We ran DFT (r2SCAN) on the vanadium copper germanide VCuGe$_{2}$ (P4/nmm, tetragonal) and found that its mean Bader basin volume (V) is 10.7 Å³, its mean Bader basin volume (Cu) is 12.1 Å³ and its mean Bader basin volume (Ge) is 16.4 Å³.
We ran DFT (r2SCAN) on intermetallic Ba$_{2}$AuIn$_{3}$Ga$_{4}$ (P$\bar{4}$m2, tetragonal) and found that its mean Bader basin volume (Ba) is 27.6 Å³, its mean Bader basin volume (Au) is 28.5 Å³, its mean Bader basin volume (In) is 26.4 Å³ and its mean Bader basin volume (Ga) is 22.6 Å³.
We ran DFT (r2SCAN) on barium monofluoride (R$\bar{3}$m, rhombohedral) and found that its mean Bader basin volume (Ba) is 42.6 Å³ and its mean Bader basin volume (F) is 17.5 Å³.
When HfZr9In2 (P4/mmm) is calculated with DFT (r2SCAN), the mean Bader basin volume (Hf) is 24.7 Å³, the mean Bader basin volume (Zr) is 21.0 Å³ and the mean Bader basin volume (In) is 29.1 Å³.
We ran DFT (r2SCAN) on intermetallic Mg$_{2}$Ni$_{2}$AgZn$_{5}$ (P4/mbm, tetragonal) and found that its mean Bader basin volume (Mg) is 6.1 Å³, its mean Bader basin volume (Ni) is 17.1 Å³, its mean Bader basin volume (Ag) is 20.0 Å³ and its mean Bader basin volume (Zn) is 16.2 Å³.
We ran DFT (r2SCAN) on the scandium gallium sulfide Sc$_{4}$GaS$_{3}$ (I4/mmm, tetragonal) and found that its mean Bader basin volume (Sc) is 11.1 Å³, its mean Bader basin volume (Ga) is 28.0 Å³ and its mean Bader basin volume (S) is 25.3 Å³.
We ran DFT (r2SCAN) on CrO$_{5}$Se (P$\bar{1}$, triclinic) and found that its mean Bader basin volume (Cr) is 6.9 Å³, its mean Bader basin volume (Se) is 8.1 Å³ and its mean Bader basin volume (O) is 14.0 Å³.
We ran DFT (r2SCAN) on intermetallic Ca$_{3}$Pd$_{3}$Cu (Cmcm, orthorhombic) and found that its mean Bader basin volume (Ca) is 14.6 Å³, its mean Bader basin volume (Pd) is 28.9 Å³ and its mean Bader basin volume (Cu) is 19.9 Å³.
When Eu2VO4(SO4) (I-4m2) is calculated with DFT (r2SCAN), the mean Bader basin volume (Eu) is 16.0 Å³, the mean Bader basin volume (V) is 7.5 Å³, the mean Bader basin volume (S) is 3.4 Å³ and the mean Bader basin volume (O) is 15.6 Å³.
When the magnesium ruthenium iridium antimonide MgRuIrSb (F$\bar{4}$3m, cubic) is calculated with DFT (r2SCAN), the mean Bader basin volume (Mg) is 4.9 Å³, the mean Bader basin volume (Ru) is 18.6 Å³, the mean Bader basin volume (Ir) is 22.1 Å³ and the mean Bader basin volume (Sb) is 16.5 Å³.
When Cs2TiSeS2 (Cmcm) is calculated with r²SCAN+rVV10, the mean Bader basin volume (Cs) is 37.3 Å³, the mean Bader basin volume (Ti) is 9.8 Å³, the mean Bader basin volume (Se) is 43.9 Å³ and the mean Bader basin volume (S) is 30.3 Å³.
When the calcium lanthanum selenide CaLa$_{2}$Se$_{4}$ (Fd$\bar{3}$m, cubic) is calculated with r²SCAN+rVV10, the mean Bader basin volume (La) is 22.2 Å³, the mean Bader basin volume (Ca) is 16.9 Å³ and the mean Bader basin volume (Se) is 43.9 Å³.
When intermetallic Y$_{3}$IrGa$_{5}$ (P$\bar{6}$2m, hexagonal) is calculated with DFT (r2SCAN), the mean Bader basin volume (Y) is 15.8 Å³, the mean Bader basin volume (Ir) is 25.5 Å³ and the mean Bader basin volume (Ga) is 20.9 Å³.
When manganese selenate (Pnma, orthorhombic) is calculated with r²SCAN+U, the mean Bader basin volume (Mn) is 10.5 Å³, the mean Bader basin volume (Se) is 8.2 Å³ and the mean Bader basin volume (O) is 15.5 Å³.
We ran DFT (r2SCAN) on intermetallic Ba$_{2}$MgZn (P4/mmm, tetragonal) and found that its mean Bader basin volume (Ba) is 33.8 Å³, its mean Bader basin volume (Mg) is 44.6 Å³ and its mean Bader basin volume (Zn) is 38.4 Å³.
We ran r²SCAN+U on the lithium nickel gallium fluoride LiNiGaF$_{6}$ (P4$_{2}$nm, tetragonal) and found that its mean Bader basin volume (Li) is 2.9 Å³, its mean Bader basin volume (Ni) is 8.8 Å³, its mean Bader basin volume (Ga) is 6.5 Å³ and its mean Bader basin volume (F) is 12.8 Å³.
When intermetallic BaZn (P6$_{3}$/mmc, hexagonal) is calculated with r²SCAN+rVV10, the mean Bader basin volume (Ba) is 48.3 Å³ and the mean Bader basin volume (Zn) is 29.6 Å³.
When GeMgO$_{5}$Si (C2/c, monoclinic) is calculated with DFT (r2SCAN), the mean Bader basin volume (Mg) is 5.1 Å³, the mean Bader basin volume (Ge) is 5.8 Å³, the mean Bader basin volume (Si) is 2.8 Å³ and the mean Bader basin volume (O) is 14.2 Å³.
When the rubidium silver strontium bromide Rb$_{2}$Ag$_{2}$SrBr$_{6}$ (C2/m, monoclinic) is calculated with r²SCAN+rVV10, the mean Bader basin volume (Rb) is 30.9 Å³, the mean Bader basin volume (Ag) is 24.3 Å³, the mean Bader basin volume (Sr) is 19.4 Å³ and the mean Bader basin volume (Br) is 42.3 Å³.
When the potassium gallium chloride KGa$_{2}$Cl$_{7}$ (Pna2$_{1}$, orthorhombic) is calculated with r²SCAN+rVV10, the mean Bader basin volume (K) is 22.1 Å³, the mean Bader basin volume (Ga) is 10.7 Å³ and the mean Bader basin volume (Cl) is 32.2 Å³.
We ran DFT (r2SCAN) on Ca$_{2}$ClO$_{4}$V (Pbcm, orthorhombic) and found that its mean Bader basin volume (Ca) is 12.3 Å³, its mean Bader basin volume (V) is 7.2 Å³, its mean Bader basin volume (O) is 15.4 Å³ and its mean Bader basin volume (Cl) is 30.2 Å³.
We ran DFT (r2SCAN) on CrGa2 (P4/mmm) and found that its mean Bader basin volume (Cr) is 12.3 Å³ and its mean Bader basin volume (Ga) is 19.6 Å³.
When BaMnSi (P4/nmm) is calculated with r²SCAN+rVV10, the mean Bader basin volume (Ba) is 30.1 Å³, the mean Bader basin volume (Mn) is 15.3 Å³ and the mean Bader basin volume (Si) is 31.0 Å³.
When magnesium bromide (P$\bar{3}$m1, trigonal) is calculated with r²SCAN+rVV10, the mean Bader basin volume (Mg) is 5.8 Å³ and the mean Bader basin volume (Br) is 36.8 Å³.